DFT (PBE) run on ZrO₂, slab cut parallel to the (100) plane, about 9 Å thick, with Hf for the outermost Zr (remark: doubtful) finished: ⟨d_NN⟩ = 2.063 Å, first-neighbor distance from a substitutional site to the film's host atoms = 2.028 Å
HSE06@PBE run on ZnS, slab cut parallel to the (101̄0) plane, about 10 Å thick, with Te for the outermost S finished: calculated lowest direct bandgap = 1.609 eV
rigid-ion Morse (force field) run on (010) ordered Mg₀.₆Zn₀.₄O surface in Immm, #71, 8.5 Å film finished: surface formation energy = 1.07 J m-2
DFT (r2SCAN) run on Ga₇Te₁₀ in R32, #155, neutral gallium vacancy defect (site 3 of 3), 34-atom cell finished: average outward displacement of the defect's nearest neighbors = -0.117 Å, maximum host-atom displacement = 1.260 Å
DFT (LDA) run on (112̄0) ZnZrO₃ surface in R3c, #161, 7.9 Å film finished: CBM depth below vacuum = 3.26 eV
MACE-MPA-0+D3(BJ) (machine-learned potential) run on NaLiCO₃ in C2/m, #12 finished: enthalpy of formation = -1.92 eV atom⁻¹
DFT (LDA) run on RbAg₄In₆ in P6̄m2, #187 finished: density of states within about 0.4 eV of the Fermi energy = 0.334 states/eV per atom
WC run on (101̄0) CdSn₂Te₃ surface in P3̄m1, #164, 11.6 Å film finished: calculated lowest direct bandgap = 0.562 eV